DFT results

r2SCAN meta-GGA run on Y2Ir3Ge4 (space group Cmce) finished: real part of the relative permittivity at 633 nm = 3.0, ε″(633 nm) = 15
r2SCAN meta-GGA run on hexagonal ErInPd (space group P6̄2m, no. 189) finished: mean Bader effective charge Q_B of Er = 1.60 e, mean Bader effective charge Q_B of Pd = -1.38 e, mean Bader effective charge Q_B of In = -0.21 e
r2SCAN meta-GGA run on monoclinic Ca₃In₂Rh (space group C2/c, no. 15) finished: C_abs/V of a small sphere in water (400–700 nm) = 23 μm²/μm³, C_abs/V of a small sphere in water (700–1350 nm) = 6.9 μm²/μm³
r2SCAN+rVV10 run on triclinic Cl₄CuPd (space group P1̄, no. 2) finished: hole mass 15° off the bc-plane normal = 1.4 m0, hole effective mass at 11 degrees from the crystallographic c direction = 4.5 m0, effective mass of holes at 9° to the ac-plane normal = 6.7 m0
r2SCAN meta-GGA run on ZrNi4Ir (space group F-43m) finished: calculated band gap E_g = 0.00 eV
r2SCAN meta-GGA run on tetragonal Au₄PtZn₅ (space group P4/mmm, no. 123) finished: color coordinate L* = 86, CIELAB a* (+ red, − green) = 6, b* (CIELAB color) = 10, chroma (C*_ab) = 11
r2SCAN meta-GGA run on tetragonal Fe₂NNiPd (space group P4/mmm, no. 123) finished: C_abs/V of a small sphere in water (400–700 nm) = 16 μm²/μm³, C_abs/V of a small sphere in water (700–1350 nm) = 5.3 μm²/μm³
r2SCAN meta-GGA run on Y2ScSn2 (space group P4/mbm) (remark: metallic, and in good metals electrons carry most of the heat) finished: Pugh's ductility index (B/G) = 1.53, speed of sound (longitudinal) = 4.84 km/s, transverse speed of sound = 2.86 km/s, average speed of sound = 3.17 km/s, Debye temperature T_D = 315 K, lower limit of lattice thermal conductivity = 0.65 W/m·K